{"formula": "PtPd3Ag2", "case": "thin film exposing the (001) face, about 8 Å thick (on the ordered crystal's own axes)", "xc": "DFT (PBEsol)", "density of states within about 0.2 eV of the Fermi energy [states/eV per atom]": 1.141}
{"formula": "rhombohedral polonium", "case": "(10-10)-oriented surface, 9.6 Å film", "xc": "hybrid DFT (HSE06)", "remark": "doubtful: it includes the strain energy of another functional's geometry", "surface energy γ [J/m2]": 0.38}
{"formula": "cubic V3Mo5", "sg": "Im-3m", "case": "v_{Mo}[0] (next to 2 Mo and 6 V), 32-atom cell", "xc": "r2SCAN+SOC", "density of states within about 0.4 eV of the Fermi energy [states/eV per atom]": 0.764}
{"formula": "TaCoCuAl", "sg": "P4mm", "case": "(110) surface, 4.0 Å film", "xc": "hybrid DFT (HSE06)", "calculated bandgap [eV]": 0.00}
{"formula": "tetragonal Au4Zn3In", "sg": "P4/mmm", "xc": "MS-B86bl", "density of states within about 0.4 eV of the Fermi energy [states/eV per atom]": 0.238}
{"formula": "CsCuBr3", "sg": "I4/mmm", "case": "neutral Br vacancy (site 1 of 2), 30-atom cell", "xc": "DFT (r2SCAN)", "mean outward relaxation of the nearest neighbours around the defect [Å]": 0.232, "maximum host-atom displacement Δr_max [Å]": 0.319}
{"formula": "Mg2Cd3S5", "sg": "R-3m", "case": "(11-20) surface, 3.8 Å film", "xc": "PBEsol+D3(BJ)", "electron affinity [eV]": 3.98}
{"formula": "MgHgZn2Te4", "sg": "P3m1", "case": "(11-20) surface, 11.0 Å film", "xc": "hybrid DFT (HSE06)", "calculated lowest direct band-gap energy E_dir [eV]": 2.138}
{"formula": "VPd", "case": "thin film exposing the (001) face, about 12 Å thick", "xc": "hybrid DFT (HSE06)", "vacuum work function [eV]": 4.99}
{"formula": "trigonal Pd6Ge2Sb", "sg": "P31m", "case": "Al_{Sb}, 1 in 6", "xc": "r2SCAN+rVV10", "remark": "doubtful", "substitution energy [eV]": -1.42}
{"formula": "L12 Fe3Ge", "case": "Sn_{Fe}, 16.7% Sn", "xc": "hybrid DFT (HSE06)", "density of states within about 0.4 eV of the Fermi energy [states/eV per atom]": 0.277, "near-E_F spin polarization [%]": -22.53, "net spin magnetisation per cell [μB]": 11.96, "max. atomic spin moment m_s [μB]": 3.022}
{"formula": "PtS", "sg": "P42/mmc", "case": "Y substituting for Pt, 1 in 16", "xc": "DFT (r2SCAN)", "a [Å]": 3.524, "c-axis length [Å]": 6.170, "average distance from the impurity site to the 4 nearest atoms [Å]": 2.648, "volume change per atom [%]": 2.595}